formula  symmetry  system  method  remark  result
natisite-type Na2TiGeO5  -  V_Ti^{0} center, 36-site supercell  DFT-r2SCAN  -  calculated energy of the lowest unoccupied state relative to the highest occupied state 0.000 eV
iron scandium silicide FeSc2Si2  Immm  -  DFT-HSE06  -  calculated bandgap energy 0.00 eV
Cd7SSe2Te4  Cm  V_Te^{0} center (site 1 of 4), 28-site supercell  SCAN0  -  calculated largest spacing between adjacent energy levels near the Fermi level 2.362 eV; calculated energy of the lowest unoccupied state relative to the highest occupied state 2.362 eV
SnGe5Si8  Imm2  P_Ge center (site 3 of 5), substitution level 1/10  DFT (LDA)  doubtful: it includes the strain energy of another functional's geometry  substitution energy E_sub 0.35 eV
Bi3SbSeTe5  Cm  -  HSE06+D3(BJ)  -  calculated largest spacing between adjacent energy levels near the Fermi level 0.764 eV; calculated energy of the lowest unoccupied state relative to the highest occupied state 0.764 eV
HfTiNi2  P21/m  (010) surface, 5.9 Å film  DFT-r2SCAN  -  ⟨d_NN⟩ 2.457 Å; height difference between the highest and lowest nuclei in the film 4.039 Å; separation of the closest pair of atoms 2.399 Å
ordered Hf0.5Ti0.5Mn2  F-43m  Hf_Ti^{0} center, 24-site supercell  PBEsol+DMFT  -  largest screened d-shell local moment in the paramagnetic phase 0.849 μ_B; max. instantaneous d moment 2.206 μ_B
Cu2Al intermetallic  -  (001) film, ~8 Å thick ({0001} of the parent hexagonal lattice), outermost Al replaced by In  DFT-PBEsol  -  WF 4.40 eV
tin zinc oxide SnZnO2  P-1  (001)-oriented surface, slab thickness = 22.2 Å  DFT-PBEsol  -  surface energy γ 0.32 J/m^2
neodymium cobalt boride NdCo2B2  I4/mmm  (100)-oriented surface, slab thickness = 3.5 Å  rMS-RPBEl  doubtful: it includes the strain energy of another functional's geometry  surface energy γ 2.74 J/m^2
Ru2NiCu  P4/mmm  (110) surface, 3.6 Å film  DFT-r2SCAN  -  ⟨d_NN⟩ 2.440 Å; height difference between the highest and lowest nuclei in the film 1.775 Å; separation of the closest pair of atoms 2.384 Å
calcium yttrium oxide CaYO4  Cm  P_O center (site 2 of 4), doped with 25% phosphorus  DFT-HSE06  -  electronic density of states near the Fermi level (within about 0.4 eV) 0.115 states/eV per atom
MnAl12  Im-3  Au substituting for Al, 2.08% Au  DFT (LDA)  -  electronic density of states near the Fermi level (within about 0.4 eV) 0.323 states/eV per atom
double perovskite Ca2ScOsO6  -  (010)-oriented surface, slab thickness = 11.2 Å  DFT-HSE06  not the ground state  EA 3.70 eV
CaLaZn intermetallic  I4mm  (110)-oriented surface, slab thickness = 10.2 Å  DFT-r2SCAN  -  surface energy γ 0.72 J/m^2
Y2Pd2Au  P4/mbm  (100) surface, 3.7 Å film  DFT-PBEsol  -  surface energy γ 1.44 J/m^2
Mg2Ac4Ni2O11N  Pm  near configuration  CAM-B3LYP  doubtful  calculated largest spacing between adjacent energy levels near the Fermi level 4.569 eV
cubic barium calcium tungstate  -  (110)-oriented surface, slab thickness = 11.8 Å  DFT-r2SCAN  -  ionisation energy 5.28 eV
yttrium scandium nitride YScN2  I41/amd  (001)-oriented surface, slab thickness = 7.0 Å  HISS  -  EA 2.15 eV
magnesium lanthanum tin oxide MgLa2SnO6  R-3  Zr_La center, substitution level 1/6  DFT-PBEsol  -  substitution energy E_sub 2.22 eV
TiAu9 intermetallic  C2/m  -  r2SCAN+SOC  -  electronic density of states near the Fermi level (within about 0.4 eV) 0.438 states/eV per atom
WB (tungsten monoboride)  C2/c  Ir_W center, substitution level 1/14  SOGGA  doubtful: it includes the strain energy of another functional's geometry  substitution energy E_sub 1.47 eV
titanium vanadium oxide Ti3VO6  R3  -  DFT-PBEsol  -  net magnetic moment μ 0.10 μB per atom
sodium ruthenium bismuth oxide NaRuBi2O6  P21/c  (001)-oriented surface, slab thickness = 16.0 Å  HISS  not the ground state  calculated bandgap energy 2.12 eV